Computed values

Calculations on tetragonal Y₅CS₄ (I4/mmm) with r²SCAN yield a L* of 62, a CIE 1976 a* coordinate of -1, a color parameter b* of 19 and a chroma (C*ab) of 19.